Computed values

When Au3Ag4 (Immm) is calculated with GGA-PBEsol, the enthalpy of formation is -0.06 eV per atom.
When Zn3Al (P-6m2) is calculated with HSE06, the enthalpy of formation is 0.05 eV per atom.
We ran HSE06 on Ag1 Sc2 Si2 (P4/mbm) and found that its enthalpy of formation is -0.69 eV per atom.
We ran optB88-vdW on Pb3S2Se (Cmcm) (remark: doubtful: it includes the strain energy of another functional's geometry) and found that its enthalpy of formation is -0.69 eV per atom.
We ran HSE06 on C3 Mo4 (I4/mmm) (remark: doubtful: it includes the strain energy of another functional's geometry) and found that its enthalpy of formation is 0.01 eV per atom.
We ran HSE06 on CsKCu2Cd2S4 (Cmm2) and found that its enthalpy of formation is -0.84 eV per atom.
When Mg4Cu3Ga (P4/mmm) is calculated with r²SCAN, the enthalpy of formation is -0.08 eV per atom.
We ran TM on YCoP2 (I-4m2) and found that its enthalpy of formation is -1.01 eV per atom.